amorphous InGaZnO4 generated with a cooling rate of 3 K/ps, Ga atom (bonded to 5 O; 3.51 Å from the defect) at interstitial H (charge -1; as a hydroxyl; nearest metals Ga at 2.4 Å, In at 2.5 Å, In at 2.8 Å, In at 3.2 Å and Zn at 3.3 Å) / DFT (r2SCAN) (remark: such values missed their lab check; a learned potential made the glass; it may ionize in a larger cell; metals trap two of the electrons, and in HSE06 such forms are almost never as stable as charge +1; includes a lasting rearrangement of the glass) / C_Q (e²qQ/h) of ⁷¹Ga -8.8 MHz / asymmetry parameter of the nuclear quadrupole interaction 0.28